Calculated properties

GaW2 (space group I4/mcm) was studied in r²SCAN (remark: without LO-TO splitting), where its highest zone-center phonon frequency equals 339 cm-1.